Calculated properties

| crystal | space group | system | method | result |
|---|---|---|---|---|
| Fe4CoNi | Pm | - | PBEsol | ΔEf 0.03 eV atom⁻¹ |
| LaAu3SiAl | P2/m | - | PBEsol | average volume per atom 19.0 A^3/atom |
| demicheleite-(Cl) (bismuth sulfochloride) | - | uniaxial strain ∥ [010]: -4.5% | LDA | hole conductivity effective mass (directional harmonic mean) 0.534 m_e; elastic strain energy 8.805 meV per atom; uniaxial stress (tension positive) -2.708 GPa |
| Sr2TiSnO6 | Fm-3m | - | PET-OMat-S (machine-learned potential) | average volume per atom 13.1 A^3/atom |